Simulation summary

Calculations on Ga2Cu3Y2 in #12 with r2SCAN yield a density of states N(E) averaged over approximately E_F ± 0.4 eV of 0.486 states/eV per atom, a G_VRH of 42.33 GPa, an isotropic Young's modulus in the Voigt–Reuss–Hill (VRH) scheme of 109.9 GPa, a VRH Poisson's ratio of 0.298, an aggregate compressional wave velocity V_P of 4.664 km s⁻¹ and a polycrystalline shear wave velocity of 2.502 km s⁻¹.
With LDA, we obtain for neutral Va_Ge (next to 4 S, 1 Se and 1 Te) in ordered GeS0.4Se0.4Te0.2 in #8 (30 atoms/cell) a calculated width of the largest electronic gap close to E_F of 0.456 eV and a calculated gap between the highest occupied and lowest unoccupied levels of 0.000 eV.